Computed values

According to r2SCAN-D4/SMD//B3LYP-D4 with no outer waters and a literature proton hydration energy, the protolytic equilibrium [Ir(OH)₃(H₂O)₃] ⇌ [Ir(OH)₄(H₂O)₂]⁻ + H⁺ in aqueous medium (remark: the same calculation in ωB97M-V/SMD missed its lab check; the method's mean absolute error on like measurements is 4.0 log units) has a pK_a at 25 °C of 11.5.
At the ωB97M-V/SMD//B3LYP-D4 with 12 explicit outer waters plus a DLPNO-CCSD(T) correction found without them level, the aqueous equilibrium [Zn(H2PO4)(H2O)5]⁺ ⇌ [Zn(HPO4)(H2O)5] + H⁺ (ligand, in any protonation state: phosphate) (remark: the same calculation in ωB97M-V/SMD missed its lab check; the method's mean absolute error on like measurements is 1.9 log units) shows a pK_a at 25 °C of 2.3.
At the ωB97M-V/C-PCM//B3LYP-D4 with no outer waters and a literature proton hydration energy level, the ionization equilibrium [Ge(C₃H₃O₄)(OH)₃] + H₂O ⇌ H⁺ + [Ge(C₃H₂O₄)(OH)₃(H₂O)]⁻ in water (ligand, in any protonation state: malonate) (remark: the same calculation in ωB97M-V/SMD missed its lab check) shows a pK_a at 25 °C of 2.2.
According to r2SCAN-D4/SMD//B3LYP-D4 with 12 explicit outer waters, [Al(C₂H₃O₂)(H₂O)₅]²⁺(aq) ⇌ [Al(C₂H₃O₂)(OH)(H₂O)₄]⁺(aq) + H⁺(aq) (ligand, in any protonation state: acetate) (remark: the same calculation in ωB97M-V/SMD missed its lab check; the method's mean absolute error on like measurements is 2.6 log units) has a pK_a at 25 °C of 1.8.